DFT (PBEsol) predicts that Sc2Ge in P4/nmm has a lowest optical phonon at the zone centre (negative if imaginary) of 106.1 cm⁻¹.
SevenNet-l3i5 (machine-learned potential) predicts that PtNiO3 in R-3 (remark: not the ground state) has a lowest optical phonon at the zone centre (negative if imaginary) of 133.4 cm⁻¹.
DFT (PBEsol) gives Ga5P4As in I-4m2 a lowest optical phonon at the zone centre (negative if imaginary) of 67.12 cm⁻¹, a mean electronic relative permittivity of 11.18 and a long-wavelength refractive index (mean over directions) of 3.343.
DFT (PBEsol) gives LaGa3 in C2/m a lowest optical phonon at the zone centre (negative if imaginary) of 79.99 cm⁻¹.